Calculated properties

crystal	system	theory	remark	bond length Ga-F [Å]	shortest bond length Ga-N [Å]	longest bond length Ga-N [Å]
F/GaN(0001) at θ = 0.75 F per surface Ga	surface Ga atom (bonded to F and 3 N; 1.7 Å below the surface's top heavy atom; one of 3 alike)	r2SCAN+rVV10	the slab has an unscreened polarization field	1.77	1.95	1.97